Calculated properties

hydroxylated α-cristobalite SiO₂(101) (single silanols, 4.9 OH/nm²), reaction O-H* + Si2H6 → O-SiH2(SiH3)* + H2 (first ligand exchange), computational cell spanning 1.63 nm^2; transition-state theory on HSE06-D3(BJ)//r2SCAN+rVV10 (remark: r2SCAN+rVV10 missed its lab check on barriers); log10 k for the surface reaction of the adsorbed reactant (k in s⁻¹, 300 °C) -2.6; log10 k for the surface reaction of the adsorbed reactant (k in s⁻¹, 400 °C) -0.6
Si(110) with a monolayer of H (one on each outermost Si atom), etch step (*Si)(*SiH)2SiH + HF(g) + NH3(g) → (*Si)(*SiH)2SiF + H2(g) + NH3(g) (HF replacing H, with NH3 as the proton's relay), lateral cell size: 1.25 nm²; transition-state theory on HSE06-D3(BJ)//r2SCAN+rVV10 with a CCSD(T) cluster correction (remark: r2SCAN+rVV10 missed its lab check on barriers); log₁₀ of the surface reaction rate constant k (s⁻¹) from the adsorbed state at 25 °C -7.7; log₁₀ of the surface reaction rate constant k (s⁻¹) from the adsorbed state at 250 °C 0.2; log₁₀ of the surface reaction rate constant k (s⁻¹) from the adsorbed state at 600 °C 4.4
hydroxylated α-Al₂O₃(0001) with 15.3 bridging OH/nm², reaction O-H* + O-AlEt2* → (O)2AlEt* + C2H6 (later ligand exchange; following O-H* + AlEt3 → O-AlEt2* + C2H6; the grafted Al is bonded to one O and one OH of the surface), 1.37 nm² simulation cell; transition-state theory on ωB97M-V//r2SCAN+rVV10 (remark: r2SCAN+rVV10 missed its lab check on barriers); log10(k/s⁻¹) at 100 °C 2.8; log10(k/s⁻¹) at 200 °C 5.0; log10(k/s⁻¹) at 300 °C 6.5; log10(k/s⁻¹) at 400 °C 7.5
pristine W(110) surface, reaction F* + BF2* → BF3 (ligand's removal by a reducing agent's fragment; following BF3 → BF2* + F*; the grafted B is bonded to two W of the surface), 1.13 nm² simulation cell; transition-state theory on r2SCAN+rVV10 (remark: not checked against measurements; the products lie above the transition state); log10(k/s⁻¹) at 100 °C 8.8; log10(k/s⁻¹) at 200 °C 9.6; log10(k/s⁻¹) at 300 °C 10.1; log10(k/s⁻¹) at 400 °C 10.5
Ge(100) (2×1) dimer surface, one OH and one H per dimer, OH on the same-side atom of successive dimers, reaction O-H* + AlCl3 → O-AlCl2* + HCl (first ligand exchange), 1.28 nm² simulation cell; transition-state theory on ωB97M-V//r2SCAN+rVV10 (remark: r2SCAN+rVV10 missed its lab check on barriers; the products lie above the transition state); log10 k (s⁻¹) for barrier crossing from the adsorbed state, 100 °C 0.4; log10 k (s⁻¹) for barrier crossing from the adsorbed state, 200 °C 3.0; log10 k (s⁻¹) for barrier crossing from the adsorbed state, 300 °C 4.6; log10 k (s⁻¹) for barrier crossing from the adsorbed state, 400 °C 5.8
otherwise pristine Si(001)-2×1 surface except for one Ge atom located just underneath the site, reaction SiH2Cl* → SiHCl* + H* (decomposition of an adsorbed fragment; the group's H moves to a surface Si atom that is three or more bonds from its site, and its Si atom bonds to a surface Si atom that is two bonds from its site) at the two atoms of one dimer (Si-SiH2Cl and Si-Cl), 2.36 nm² simulation cell; transition-state theory on r2SCAN+rVV10 (remark: this method missed its lab check on barriers; a bare dimer is flat rather than buckled in some state; a lower path may exist; a spin crossing wasn't calculated; its electronic state is in doubt); log10(k/s⁻¹) at 400 °C 6.4; log10(k/s⁻¹) at 600 °C 7.9; log10(k/s⁻¹) at 800 °C 8.8; log10(k/s⁻¹) at 1000 °C 9.5
bare monoclinic HfO2(-111), reaction MoCl5 → MoCl4* + Cl* (dissociative adsorption), 1.31 nm² cell; transition-state theory on ωB97M-V//r2SCAN+rVV10 (remark: r2SCAN+rVV10 missed its lab check on barriers); log10 k (s⁻¹) for barrier crossing from the adsorbed state, 100 °C 8.4; log10 k (s⁻¹) for barrier crossing from the adsorbed state, 200 °C 9.3; log10 k (s⁻¹) for barrier crossing from the adsorbed state, 300 °C 9.8; log10 k (s⁻¹) for barrier crossing from the adsorbed state, 400 °C 10.2
β-Si₃N₄(0001), surface coverage 6.0 NH₂ nm⁻² and 6.0 NH nm⁻², reaction N-AlMeCl* + NH3 → N-AlCl(NH2)* + CH4 (co-reactant's ligand exchange; following N-H* + AlMe2Cl → N-AlMeCl* + CH4; the grafted Al is bonded to one N and two NH2 of the surface), 1.50 nm² simulation cell; transition-state theory on HSE06-D3(BJ)//r2SCAN+rVV10 (remark: r2SCAN+rVV10 missed its lab check on barriers); log10 k (s⁻¹) for barrier crossing from the adsorbed state, 300 °C 0.5; log10 k (s⁻¹) for barrier crossing from the adsorbed state, 400 °C 2.3
Si(001)-2x1:H containing one surface C atom, placed at the closest like site that is not a bonded neighbour of the reaction site, reaction H* + H* → H2(g) (recombinative desorption) at the two atoms of one dimer (Si-H and Si-H), 2.36 nm² simulation cell; transition-state theory on RPBE//r2SCAN+rVV10 (remark: r2SCAN+rVV10 missed its lab check on barriers); log10(k/s⁻¹) at 400 °C -4.9; log10(k/s⁻¹) at 600 °C -0.7; log10(k/s⁻¹) at 800 °C 2.0; log10(k/s⁻¹) at 1000 °C 3.8